DFT results

r2SCAN+rVV10//rev-vdW-DF2 run on CH3NCH2 adsorbed on the W(110) surface (remark: the same calculation in rev-vdW-DF2 missed its lab check on binding energies) finished: harmonic Gibbs free energy of adsorption at 10 Pa and 200 °C = -1.87 eV, harmonic Gibbs free energy of adsorption at 10 Pa and 300 °C = -1.59 eV, harmonic Gibbs free energy of adsorption at 10 Pa and 400 °C = -1.32 eV
r2SCAN ΔSCF on r2SCAN+rVV10 geometries run on bare Rh(111), Si atom (in ISi; bonded to I, and to 3 Rh of the surface) of reacted SiI4 (split into ISi (on Rh) and 3 × I (on Rh)), coverage 1.01 per nm² (remark: not checked against measurements; other products may be lower) finished: ΔBE(Si 2p3/2) vs. Si bonded to 4 I in gas-phase SiI4, after adding the work function Φ of the adsorbate-free surface = -4.28 eV, initial-state Si 2p3/2 binding energy shift (vs. Si bound to 4 I in gaseous SiI4, work function of the adsorbate-free surface added) = -1.78 eV, core-hole screening part of ΔE_B(Si 2p3/2) relative to Si coordinated by 4 I in SiI4(g), with the adsorbate-free work function Φ added = -2.50 eV
a mean-field microkinetic model on r2SCAN+rVV10//rev-vdW-DF2 (worse than guessing on published processes) run on Mo(CH2CHCHCH2)3/N2H4 thermal ALD process for Mo on Mo(110), doses: 10 Pa for 2 s then 100 Pa for 10 s, with 5 s purges (remark: this model missed its lab check; the precursor already loosens a ligand as it lands; the model has no sink for the precursor's carbon, so any that stays limits growth; saturation is unsure, as dense layers rebuild the surface; no growth of Mo, with solid C favoured; that may be false, as this functional puts deposition too far uphill) finished: net per-cycle Mo growth at 300 °C = 0.00 atoms/nm²
HSE06 run on monoclinic HfO2 (space group P21/c), Cr on Hf's site, charge -2, spin 2, about C1 symmetry, nucleus: Cr with 4 O at 1.98 to 2.13 Å, part of the defect and with the most spin (remark: transition-metal guests' couplings missed their lab check; the orbital term is left out, and may be large) finished: smallest-magnitude principal value of the ⁵³Cr hyperfine tensor = 7.33 MHz, second-strongest principal component of the chromium-53 hyperfine interaction = 21.2 MHz, largest-magnitude principal value of the ⁵³Cr hyperfine tensor = 25.2 MHz, core-electron part of the ⁵³Cr isotropic HFCC = 51.9 MHz
transition-state theory on r2SCAN-D4//PBE0-D3(BJ) run on gas-phase reaction InEt3 + H2S → InEt2(SH) + C2H6 (remark: not checked against measurements; the barrier from the reactants' complex may be much higher) finished: log10 of the reaction frequency per molecule (s⁻¹) in 100 Pa of co-reactant at 200 °C = 0.9, log10 of the reaction frequency per molecule (s⁻¹) in 100 Pa of co-reactant at 300 °C = 1.1, log10 of the reaction frequency per molecule (s⁻¹) in 100 Pa of co-reactant at 400 °C = 1.3
rev-vdW-DF2//r2SCAN+rVV10 run on amorphous SiO2 film surface with an areal OH density of 4.1/nm², reaction O-H* + MoO2Cl2 → O-MoO2Cl* + HCl at a full inhibitor layer of bis(dimethylamino)dimethylsilane (bound by SiMe2(NMe2)2 + H* → SiC4H12N* + C2H7N; 2.1 per nm²), simulation cell cross-section 1.45 nm² (remark: not checked against measurements; one patch of a glass that a learned potential made; the slab has a lower form) finished: saddle-point energy relative to the isolated reactants = 0.18 eV, E_a from the adsorbed state = 0.93 eV, reaction energy from the separated reactants to the adsorbed products = -0.05 eV, reaction energy from the separated reactants to the separated products = 0.15 eV
r2SCAN run on monoclinic (P21/c) Hf0.5Zr0.5O2 with Sc on 6.25% of the cation sites and Ta on 6.25% of the cation sites, stress-free, one quasi-random Hf14Zr14Sc2Ta2O64 cell (remark: not checked against measurements) finished: tr(ε_∞)/3 = 4.75
HISS run on wurtzite AlN, point defect v_{Al}, M_tot = 3 μ_B at q = 0, M_tot = 2 μ_B at q = -1 (remark: from an extrapolated curve; such barriers missed their lab check, and real ones can be far lower) finished: classical barrier to hole trapping by the defect in charge state -1, from configuration-coordinate curves = 1.14 eV
PBEsol run on Ti ad-cluster of 6 atoms on Ru(0001), putative global minimum, unreacted with the surface (remark: the same calculation in r2SCAN+rVV10 missed its lab check; a larger cell may hold a lower, longer shape) finished: −E_form per atom of the adsorbed cluster, relative to isolated adatoms (positive = stable) = -0.20 eV, energy cost of splitting off one atom as an isolated adatom = -0.41 eV, energy per atom relative to the bulk metal = -0.72 eV, binding energy per atom relative to free atoms (positive = bound) = 6.54 eV, E_4 + E_2 − E_N (adsorbed clusters, N the total number of atoms) = -0.60 eV, E_3 + E_3 − E_N (adsorbed clusters, N the total number of atoms) = -0.87 eV
RPBE//rev-vdW-DF2 run on surface reaction SiCl2CH3_ads → CH3_ads + SiCl2_ads over Cu(111) finished: forward barrier E_a,fwd, referenced to the adsorbed reactant = 1.35 eV
r2SCAN run on coincidence interface of Ir(111) with two sheets of graphene, 13:16 surface unit cell match, twist angle 13.9°, graphene strain -0.5% and -0.5% (remark: this method missed its lab check; an idealized interface) finished: work of adhesion = 0.13 J/m^2
transition-state theory on r2SCAN+rVV10 run on a-Si3N4 with 4.3 NH2/nm² and 4.3 NH/nm², reaction RuCpEt(CO)2 → RuC9H10O2* (in which the surface's Si-N bond parts; RuCpEt(CO)2 = dicarbonyl(cyclopentadienyl)(ethyl)ruthenium), A = 1.16 nm², P = 10 Pa (remark: this method missed its lab check on sticking probabilities; its edge-sharing tetrahedra may be unusually reactive; one patch of a glass that a learned potential made; the product can fall back, so it assumes a further step that takes 1 s; the slab has a lower form) finished: log10(net TOF / s⁻¹) at 150 °C, without competing reactions = -7.7, log10(net TOF / s⁻¹) at 250 °C, without competing reactions = -7.7, log10(net TOF / s⁻¹) at 350 °C, without competing reactions = -8.9, log10(net TOF / s⁻¹) at 450 °C, without competing reactions = -9.8
transition-state theory on rev-vdW-DF2//r2SCAN+rVV10 run on amorphous Al2O3 with 7.2 OH per nm², carrying the product of Mo(cht)(CO)3 → Mo(cht)(CO)2* + CO, reaction Mo(cht)(CO)2* + H2 → Mo(cht)(CO)(H2)* + CO, A = 1.11 nm², P = 10 Pa (remark: not checked against measurements; one patch of a glass that a learned potential made; the ligand could probably leave far faster unaided; the slab has a lower form) finished: decadic logarithm of the rate coefficient in s⁻¹ for reaction out of the adsorbed state at 250 °C = -4.5
HSE06 on r2SCAN geometries run on InAs (F-43m) with C replacing 3.12% of the As atoms (5.6×10²⁰ cm⁻³), periodic dopant array, charge state q = 0, cell fixed to the undoped r2SCAN+rVV10 lattice, no SOC (remark: not checked against measurements) finished: Fermi energy below the valence band edge for jellium doping of the pure host to the same hole density = 0.193 eV
ωB97M-V/SMD//B3LYP-D4 with 12 explicit outer waters run on aqueous [Ni(CN)(H2O)5]⁺ ion, octahedral, triplet, ligand bound by 1 C; ligand, in any protonation state: cyanide finished: total intrinsic atomic orbital (IAO) charge on the outer waters = 0.36 e
transition-state theory on rev-vdW-DF2//r2SCAN+rVV10 run on amorphous Ta2O5 with 4.7 OH per nm², carrying the product of O-H* + Ru(dmbd)(CO)3 → O-Ru(CO)3(dmbd·H)*, H2 adsorbed, 1.27 nm² cell (remark: not checked against measurements; one patch of a glass that a learned potential made; the precursor's own reaction is doubtful; the slab has a lower form) finished: Arrhenius parameter E_a of molecular desorption at 250 °C = 0.02 eV, lg(k_des/s⁻¹), molecular desorption, T = 150 °C = 12.4, lg(k_des/s⁻¹), molecular desorption, T = 250 °C = 12.5, lg(k_des/s⁻¹), molecular desorption, T = 350 °C = 12.5, lg(k_des/s⁻¹), molecular desorption, T = 450 °C = 12.5
DD-r2SCAN run on HfZrO4 (space group No. 7), point defect Cr_{Hf}, chemically ordered alloy, most stable configuration at every charge state (remark: the supercell may bias an open shell's anisotropy; not checked against measurements) finished: gradient of formation energy against tensile biaxial strain, (001) plane, charge -2, p-type limit (E_F at VBM) = -11 meV/%, slope of defect formation energy vs. tensile strain, uniaxial stress along [100], charge -2, Fermi level at the valence band edge = 26 meV/%
r2SCAN+rVV10//rev-vdW-DF2 run on cyclopentadienyl on the Ir(111) surface, cell cross-section 1.03 nm^2 (remark: not checked against measurements) finished: E_f per adsorbate at 1.0 nm⁻² (average, referenced to CH4(g) and H2(g)) = 4.07 eV, E_f per adsorbate at 1.9 nm⁻² (average, referenced to CH4(g) and H2(g)) = 4.25 eV, E_f per adsorbate at 2.9 nm⁻² (average, referenced to CH4(g) and H2(g)) = 4.45 eV, E_f per adsorbate at 3.9 nm⁻² (average, referenced to CH4(g) and H2(g)) = 4.81 eV
r2SCAN+rVV10 run on polar Pca2₁ phase of Hf0.5Zr0.5O2 with 3.12 cat.% Ca and compensating vacancies on 1.56% of O sites, (001)-oriented film, ε = 0% (biaxial), one Zr16Hf15CaO63 special quasirandom structure, monodomain, x1 along the long cell axis, x3 along P referenced to fluorite finished: clamped-ion piezoelectric coefficient e33 = 0.60 C/m2, internal-strain part of the piezoelectric stress constant e33 = -1.98 C/m2, clamped-ion C33 = 430 GPa
rev-vdW-DF2 run on formation of MoNF2* and H* from Mo(NH)F2* on the Mo/N-terminated β-Mo2N(001) slab (remark: the barrier may be too low, as DFT didn't follow the whole path) finished: transition-state N–H bond length for the bond being broken = 1.34 Å, imaginary frequency of the transition state (magnitude, rigid slab) = 1171 1/cm, Q_ads^TS (Bader, net) = -1.20 e, ZPE correction to E_a,fwd = -0.14 eV
r2SCAN+rVV10 run on Hf-substituted perovskite SrTiO3 (1 Hf on Ti sites per 4 formula units), (001) epi layer, fully strained to SrRuO3, sp. gr. P4 (remark: not checked against measurements; functionals give different space groups; for one orientation of the dopants) finished: ECN of Hf = 6, largest Hf displacement magnitude u_max from ideal positions = 0.02 Å, average bond length d_av of Ti = 1.948 Å, shortest Ti–ligand distance = 1.855 Å, ECN of Ti = 5.8, largest Ti displacement magnitude u_max from ideal positions = 0.12 Å
harmonic free energies on r2SCAN+rVV10//rev-vdW-DF2 run on an adlayer of NH3 on Al/Co-terminated CoAl(110), 0.91 nm² cell (remark: not checked against measurements; rough, and ignores reactions) finished: steady coverage at thermodynamic equilibrium under 10 Pa NH3 at 200 °C = 0.0 per nm², steady coverage at thermodynamic equilibrium under 10 Pa NH3 at 300 °C = 0.0 per nm², steady coverage at thermodynamic equilibrium under 10 Pa NH3 at 400 °C = 0.0 per nm²
ωB97M-V//ωB97X-D3(BJ) run on TaCl2(OH)⁺ + Cl + 2e⁻ channel in electron ionization of gaseous TaCl3(OH) (remark: not checked against measurements) finished: thermochemical threshold at 0 K = 11.47 eV
r2SCAN+rVV10 + SOC run on carbon adatom on a free-standing trigonal-prismatic (2H) WS2 monolayer (remark: the same atoms are lower as another defect; such values missed their lab check) finished: transition level ε(1+/2+) measured from the VBM = -0.86 eV, transition level ε(1+/2+) measured down from the CBM = 2.57 eV, defect level ε(+2/+1) with respect to the vacuum level = -6.58 eV, transition level ε(0/1+) measured from the VBM = 0.59 eV, transition level ε(0/1+) measured down from the CBM = 1.12 eV, defect level ε(+1/0) with respect to the vacuum level = -5.14 eV
PBE0-D3(BJ) run on the gas-phase reaction SbH2(OiPr) → SbH2(OH) + propene finished: magnitude of the imaginary vibrational frequency at the first-order saddle point = 1745 1/cm, length of the C-H bond being cleaved at the first-order saddle point = 1.376 Å, length of the O-C bond being cleaved at the first-order saddle point = 1.927 Å, length of the incipient O-H bond at the first-order saddle point = 1.253 Å
ωB97M-V/C-PCM//B3LYP-D4 run on H2SO4-assisted hydrolysis of the Si–O bond in the SiO2 cluster model Si(OSiH3)2F-OSiH3 in aqueous solution, with 3 extra water molecules treated explicitly, 1 mol L⁻¹ preassembled etchant, via an associative pathway (remark: this method missed its lab check; the change with temperature is unreliable) finished: per-bond log10 TST rate (rate in s⁻¹) for 1 M preassociated etchant at T = 80 °C = -0.9, per-bond log10 TST rate (rate in s⁻¹) for 1 M preassociated etchant at T = 160 °C = -0.3
HSE06 run on baddeleyite (ZrO2), point defect Ca_{Zr}, M_tot = 0 μ_B at q = 0, M_tot = 1 μ_B at q = -1 (remark: one charge is never the lowest (negative U); the carrier changes its orbital on the way; one vibration describes it poorly; the host also self-traps holes; from an extrapolated curve; such barriers missed their lab check, and real ones can be far lower) finished: Marcus barrier height for hole trapping at the defect with charge -1 = 0.20 eV
HSE06 on r2SCAN geometries run on non-crystalline InGaZnO4, O atom (bonded to 2 In and 1 Ga at 1.91 to 2.10 Å), melt-quench model no. 1, without defects (remark: such values missed their lab check; a learned potential made the glass) finished: ¹⁷O C_Q = 5.25 MHz
r2SCAN on HSE06 geometries run on rutile TiO2 (space group No. 136), point defect v_{O}, charge 0, spin 1, about C1 symmetry, nucleus: O with 3 Ti at 1.75 to 2.03 Å, 5.78 Å from the atom with the most spin finished: ¹⁷O C_Q = 1.29 MHz, ∫(ρ↑ − ρ↓) dV over the atom's Voronoi cell = 0.010 electrons
LDA run on 5-layer stack of BN in Ab Bc Ab Bc Cb stacking, site letters run upward through the stack, cations lowercase and anions uppercase (remark: not checked against measurements; the LDA lacks long-range dispersion) finished: interlayer binding energy per interface = 10.22 meV/Å^2
B2GP-PLYP-D3(BJ)//ωB97X-D3(BJ) run on gas-phase dissociative ionization e⁻ + InMe3(NHMe2) → InMe3 + HNMe2⁺ + 2 e⁻ (remark: not checked against measurements) finished: thermochemical threshold at 0 K = 9.01 eV
ωB97X-D3(BJ) run on gaseous TiF4(NH3)⁻, doublet, anion of: amminetetrafluorotitanium finished: widest F–Ti–N angle = 176 degrees